Simulation summary

| formula | symmetry | system | method | Bader charge of Co [e] | magnetic moment of Co [μB] | relaxation volume [Å³] | shortest Co-Al distance [Å] | shortest Co-Ir distance [Å] |
|---|---|---|---|---|---|---|---|---|
| intermetallic IrAl | Pm-3m, cubic | cobalt dopant on an iridium site | DFT (r2SCAN) | -0.97 | 1.43 | -2.9 | 2.52 | 3.01 |